Within PET-OMat-S (machine-learned potential), a two-dimensional structure of ordered Ta0.75Nb0.25S2 (remark: doubtful: the cell and its end members may not have kept one structure) is found to have a ΔE_mix vs. isostructural 2D TaS2 and 2D NbS2 of -3.031 meV per atom.